Computed values

[PBEsol] InZr2Mg (Fm-3m, cubic): density of states N(E) averaged over approximately EF ± 0.2 eV = 0.967 states/eV per atom, Fermi velocity averaged over the Fermi surface = 2.619 10⁵ m/s
[SCAN] AuBa2Sb (Amm2, orthorhombic): density of states N(E) averaged over approximately EF ± 0.2 eV = 0.265 states/eV per atom, Fermi velocity averaged over the Fermi surface = 2.274 10⁵ m/s
[LDA] Al3Ni2Pt (P4/mmm, tetragonal): density of states N(E) averaged over approximately EF ± 0.2 eV = 0.375 states/eV per atom
[LDA] LiLaAg2 (R-3m): density of states N(E) averaged over approximately EF ± 0.2 eV = 0.682 states/eV per atom, Fermi velocity averaged over the Fermi surface = 4.382 10⁵ m/s
[HSE06] Pt5Au (P4/mmm), -2.4% biaxial strain in the (001) plane: density of states N(E) averaged over approximately EF ± 0.2 eV = 0.985 states/eV per atom, mean in-plane stress σ∥ (positive = tensile) = -4.273 GPa
[HSE12s+SOC] Hf2S (P63/mmc, hexagonal), +2.4% biaxial strain parallel to (10-10) (remark: doubtful): density of states N(E) averaged over approximately EF ± 0.2 eV = 0.427 states/eV per atom
[PBEsol] Ir2Sc3YMg4 (Amm2, orthorhombic): density of states N(E) averaged over approximately EF ± 0.2 eV = 0.523 states/eV per atom
[BEEF-vdW] NiCu5Pt2 (I4/mmm, tetragonal), under biaxial strain of +2% in the (100) plane, other dimensions fixed (remark: doubtful: the average over energy may be far from the value at the Fermi level itself, and can even change the other way): density of states N(E) averaged over approximately EF ± 0.2 eV = 0.738 states/eV per atom
[LDA] Sn2Zn (C2/m, monoclinic): density of states N(E) averaged over approximately EF ± 0.2 eV = 0.457 states/eV per atom, Fermi velocity averaged over the Fermi surface = 11.72 10⁵ m/s
[r2SCAN] GaVTa (Imma, orthorhombic), +1% biaxial strain parallel to (100): density of states N(E) averaged over approximately EF ± 0.2 eV = 0.687 states/eV per atom, energy relative to the unstrained structure = 3.204 meV atom⁻¹, mean in-plane stress σ∥ (positive = tensile) = 3.366 GPa
[PBEsol] TiV2Si2C5 (P3m1): density of states N(E) averaged over approximately EF ± 0.2 eV = 0.488 states/eV per atom, Hill shear modulus = 76.40 GPa, Hill-averaged Young's modulus = 204.1 GPa, C11 = 354.4 GPa, C12 = 128.5 GPa, C13 = 130.4 GPa
[r2SCAN] Ru3Nb2Mo (P4/mmm, tetragonal): density of states N(E) averaged over approximately EF ± 0.2 eV = 1.196 states/eV per atom
[r2SCAN] GaTa2B (R3m, rhombohedral), in the unit cell of Ta2GaC: density of states N(E) averaged over approximately EF ± 0.2 eV = 0.277 states/eV per atom, Fermi velocity averaged over the Fermi surface = 5.660 10⁵ m/s
[r2SCAN] SnGeSi (P-3m1, trigonal): density of states N(E) averaged over approximately EF ± 0.2 eV = 0.022 states/eV per atom
[LDA] In2Bi2S (R-3m, rhombohedral): density of states N(E) averaged over approximately EF ± 0.2 eV = 0.460 states/eV per atom
[HSE06] Y2PtCu (Amm2): density of states N(E) averaged over approximately EF ± 0.2 eV = 0.517 states/eV per atom, Fermi velocity averaged over the Fermi surface = 5.145 10⁵ m/s
[r2SCAN+rVV10] InZr2N (R-3m, rhombohedral): density of states N(E) averaged over approximately EF ± 0.2 eV = 0.440 states/eV per atom, Fermi velocity averaged over the Fermi surface = 3.956 10⁵ m/s
[optB88-vdW] Y2GaSi2 (Immm): density of states N(E) averaged over approximately EF ± 0.2 eV = 0.485 states/eV per atom
[PBEsol] InAuPtCa (R3m, rhombohedral), in the unit cell of SrPtAuIn: density of states N(E) averaged over approximately EF ± 0.2 eV = 0.459 states/eV per atom, Fermi velocity averaged over the Fermi surface = 7.377 10⁵ m/s, Drude plasma energy ħω_p averaged over directions = 5.839 eV, bare in-plane plasma frequency ωp,ab = 6.680 eV, Drude plasma energy ħω_p along the c axis = 3.609 eV, direction-averaged ρλ = 12.69 10⁻¹⁶ Ω m²
[r2SCAN-L] Sc2S (P4/nmm, tetragonal), under biaxial strain of +1.5% in the (100) plane, other dimensions fixed: density of states N(E) averaged over approximately EF ± 0.2 eV = 0.795 states/eV per atom, energy relative to the unstrained structure = 4.104 meV atom⁻¹, mean in-plane stress σ∥ (positive = tensile) = 2.403 GPa
[HSE06] Pt3Mo (I4/mmm, tetragonal): density of states N(E) averaged over approximately EF ± 0.2 eV = 0.537 states/eV per atom, Fermi velocity averaged over the Fermi surface = 5.816 10⁵ m/s
[r2SCAN] Ga2Pt2ScCa (P-3m1, trigonal), in the unit cell of SrScPt2Ga2: density of states N(E) averaged over approximately EF ± 0.2 eV = 0.579 states/eV per atom, Drude plasma energy ħω_p averaged over directions = 5.174 eV, bare in-plane plasma frequency ωp,ab = 5.870 eV, Drude plasma energy ħω_p along the c axis = 3.376 eV, direction-averaged ρλ = 12.29 10⁻¹⁶ Ω m², basal-plane resistivity scaling figure of merit (ρ0λ) = 9.893 10⁻¹⁶ Ω m²
[r2SCAN+rVV10] Ta2CN (P3m1), -3% biaxial strain in the (0001) plane: density of states N(E) averaged over approximately EF ± 0.2 eV = 0.514 states/eV per atom, Fermi velocity averaged over the Fermi surface = 3.971 10⁵ m/s, energy relative to the unstrained structure = 24.16 meV atom⁻¹, mean in-plane stress σ∥ (positive = tensile) = -10.18 GPa
[PBEsol] Cu4PtAl (F-43m, cubic): density of states N(E) averaged over approximately EF ± 0.2 eV = 0.383 states/eV per atom, Hill shear modulus = 46.17 GPa, Hill-averaged Young's modulus = 127.5 GPa, C11 = 227.3 GPa, C12 = 152.3 GPa, C44 = 53.06 GPa
[r2SCAN+rVV10] AlCoRu (Cmcm, orthorhombic), -1.6% biaxial strain parallel to (001): density of states N(E) averaged over approximately EF ± 0.2 eV = 0.680 states/eV per atom, DOS spin polarization near EF = -44.98 %, highest spin magnetic moment among all atomic sites = 2.045 μB, energy relative to the unstrained structure = 8.473 meV atom⁻¹, mean in-plane stress σ∥ (positive = tensile) = -6.499 GPa
[HSE06] Ge6SiC (P3m1, trigonal), -0.75% biaxial strain parallel to (0001): density of states N(E) averaged over approximately EF ± 0.2 eV = 0.060 states/eV per atom, energy relative to the unstrained structure = 1.394 meV atom⁻¹, mean in-plane stress σ∥ (positive = tensile) = -1.547 GPa
[HSE06] RhRuMnGe (F-43m, cubic): density of states N(E) averaged over approximately EF ± 0.2 eV = 0.338 states/eV per atom, DOS spin polarization near EF = 61.15 %, Hill shear modulus = 106.2 GPa, Hill-averaged Young's modulus = 273.4 GPa, C11 = 343.9 GPa, C12 = 148.8 GPa
[r2SCAN+SOC] Ru3Ti (P63/mmc, hexagonal): density of states N(E) averaged over approximately EF ± 0.2 eV = 1.146 states/eV per atom
[HSE06] Al4GaInPd4 (C2/m, monoclinic), ε_[001] = -3%, uniaxial: density of states N(E) averaged over approximately EF ± 0.2 eV = 0.213 states/eV per atom, energy relative to the unstrained structure = 7.359 meV atom⁻¹, uniaxial stress (tension positive) = -4.821 GPa
[vdW-DF2] Sc3RuPt2 (P4/mmm): density of states N(E) averaged over approximately EF ± 0.2 eV = 0.550 states/eV per atom
[TPSS] L12 MnNi3 (Pm-3m), +2% uniaxial strain along [110]: density of states N(E) averaged over approximately EF ± 0.2 eV = 0.830 states/eV per atom, Fermi velocity averaged over the Fermi surface = 3.027 10⁵ m/s, DOS spin polarization near EF = 1.36 %, highest spin magnetic moment among all atomic sites = 3.353 μB; vs measured: unstrained MnNi3 (Pm-3m): ordered moment 3.18 μB (powder, for Mn, ordered, W = 0.905, neutron diffraction)
[r2SCAN] Al3Co2Mo (P4/mmm, tetragonal): density of states N(E) averaged over approximately EF ± 0.2 eV = 0.651 states/eV per atom